DFT results

- Ba4BiZr2SbO12 [R3]: r2SCAN meta-GGA net magnetization 0.0 μB per atom